AgAl(SeO4)2 (C2/m)
functional: r2SCAN
mh* (11° from c): 4.4 m_e
hole effective mass along [010]: 6.6 m_e
hole mass 11° off the bc-plane normal: 14 m_e

LiCoMnO4 (Imma)
functional: r2SCAN+U
m*h,∥c: 2.0 m_e
a-axis hole mass mh,a: 2.5 m_e
hole effective mass along [010]: 6.1 m_e

CsBaVS4 (Pnma)
functional: r2SCAN+rVV10
hole effective mass along [010]: 0.65 m_e
a-axis hole mass mh,a: 1.5 m_e
m*h,∥c: 16 m_e

Sr6BiSb2As (P2_1/c)
functional: r2SCAN+rVV10
m*h,∥c: 1.1 m_e
hole effective mass along [010]: 2.9 m_e
effective hole mass mh along the reciprocal axis a*: 4.1 m_e

BaTeSe (C2)
functional: r2SCAN+rVV10
a-axis hole mass mh,a: 0.71 m_e
hole effective mass along [010]: 1.8 m_e
effective mass of holes along c*: 7.8 m_e

CaNiCoO(PO4)2 (Pm)
functional: r2SCAN+U
hole effective mass along [010]: 2.0 m_e

Al2TiO5 (Cmc2_1)
functional: r2SCAN
m*h,∥c: 1.6 m_e
hole effective mass along [010]: 2.6 m_e
a-axis hole mass mh,a: 5.9 m_e

KMgCrBr6 (P-31c)
functional: r2SCAN+U+rVV10
mh (∥ ab): 7.3 m_e
m*h,∥c: 19 m_e

SrLaCuSe3 (Pnma)
functional: r2SCAN+rVV10
m*h,∥c: 0.56 m_e
hole effective mass along [010]: 1.4 m_e
a-axis hole mass mh,a: 2.0 m_e

K6BrCl5 (C2/m)
functional: r2SCAN+rVV10
m*h (10° off [101]): 6.9 m_e
hole effective mass along [010]: 9.2 m_e
m*h (10° off [10−1]): 9.3 m_e

Na2Pb3Te4 (C2/m)
functional: r2SCAN+rVV10
hole effective mass along [010]: 0.29 m_e
hole effective mass mh* at 11° from [100]: 0.38 m_e
hole effective mass at 11° from the normal to the ab plane: 6.0 m_e

TlBaUSe4 (I4mm)
functional: r2SCAN+rVV10
mh (∥ ab): 1.1 m_e
m*h,∥c: 0.51 m_e

CsLaBeSe3 (Cmcm)
functional: r2SCAN+rVV10
a-axis hole mass mh,a: 0.50 m_e
hole effective mass along [010]: 5.5 m_e
m*h,∥c: 12 m_e

Mg2ScPaS6 (R3)
functional: r2SCAN
mh (∥ ab): 2.4 m_e
m*h,∥c: 2.3 m_e

RbAgCeBr6 (P-31c)
functional: r2SCAN+rVV10
mh (∥ ab): 12 m_e

lisitsynite (KSi2BO6)
functional: r2SCAN
a-axis hole mass mh,a: 17 m_e
m*h,∥c: 39 m_e
hole effective mass along [010]: 48 m_e

Zn2P2O7 (C2)
functional: r2SCAN
a-axis hole mass mh,a: 2.3 m_e
hole effective mass along [010]: 3.2 m_e

Cs3SbS4·H2O (P2_1/c)
functional: r2SCAN+rVV10
hole effective mass mh* at 4° from [100]: 12 m_e
hole effective mass along [010]: 14 m_e
hole effective mass at 4° from the normal to the ab plane: 32 m_e

CrVO3 (C2)
functional: r2SCAN+U
m*h (12° off [101]): 5.9 m_e
hole effective mass along [010]: 6.9 m_e
m*h (18° off [10−1]): 9.0 m_e

Cd3(TeO3)2Cl2 (C2/m)
functional: r2SCAN+rVV10
hole effective mass along [010]: 0.95 m_e
m*h (5° off [10−1]): 1.1 m_e
hole effective mass at 22° from the normal to the ab plane: 2.4 m_e

Na2PaNpN4 (P2/m)
functional: r2SCAN
hole effective mass along [010]: 3.7 m_e
a-axis hole mass mh,a: 12 m_e

Y4Te3Se2S2 (C2/m)
functional: r2SCAN+rVV10
m*h (13° off [101]): 0.89 m_e
hole effective mass along [010]: 1.1 m_e
m*h (12° off [10−1]): 1.7 m_e

Pb3(PO4)2 (C2/c)
functional: r2SCAN
hole effective mass along [010]: 1.1 m_e
m*h (13° off [101]): 1.3 m_e
m*h (∥ [10−1]): 7.7 m_e

Li10N3At (P-6m2)
functional: r2SCAN
mh (∥ ab): 1.6 m_e
m*h,∥c: 3.1 m_e